Computed values

The reaction AlMe2(OiPr) → AlMe(OiPr)* + Me* (AlMe2(OiPr) = isopropoxodimethylaluminium) on clean Cu(111) (in-plane cell area 0.88 nm²) was studied in r2SCAN+rVV10, where its dTS(Al–C) of the bond cleaved in the reaction equals 3.09 Å and its lower bound for the imaginary normal-mode frequency of the first-order saddle point equals 40 1/cm. The reaction AlMe2* → AlMe* + Me* (further dissociation; following AlMe3 → AlMe2* + Me*; the grafted Al is bonded to three Mo of the surface) on clean Mo(110) (in-plane supercell area 1.12 nm²) was studied in r2SCAN+rVV10, where its TS bond length of the Al–C bond that is cleaved equals 2.14 Å and its lower bound on the size of the imaginary frequency along the reaction coordinate at the TS equals 139 1/cm.